First-principles data

Cs3PuNb2O8 (P-3m1) was studied in r²SCAN, where its electron effective mass equals 9.80 mₑ.
K2Be(SO4)2·2H2O (P2_1/c, #14) was studied in r²SCAN, where its electron effective mass equals 0.57 mₑ.
Within r2SCAN+rVV10, C32H28CaO14PbS4 (C2/m, #12) is found to have an electron effective mass of 4.80 mₑ.
Within r2SCAN+rVV10, Rb2NaUSe4 (P2/m, #10) is found to have an electron effective mass of 9.60 mₑ.
spinel tin nitride (Fd-3m, #227) was studied in r²SCAN, where its electron effective mass equals 0.12 mₑ.
Within r2SCAN+rVV10, SrPb2Se3 (Immm) is found to have an electron effective mass of 0.25 mₑ.
Within r2SCAN+rVV10, Ba2Cd2O2TeS (P3m1, #156) is found to have an electron effective mass of 0.30 mₑ.
Within r²SCAN, Na4Pm3YS8 (R-3m, #166) is found to have an electron effective mass of 0.64 mₑ.
Within r²SCAN, BaSrYBiO6 (F-43m, #216) is found to have an electron effective mass of 0.50 mₑ.
Within r²SCAN, ordered BeSe0.5S0.5 (P-4m2, #115) is found to have an electron effective mass of 0.35 mₑ.
Sr2BeUS5 (Cmc2_1, #36) was studied in r²SCAN, where its electron effective mass equals 12.00 mₑ.
Ba2PuO2(PO4)2 (C2/m) was studied in r²SCAN, where its electron effective mass equals 8.10 mₑ.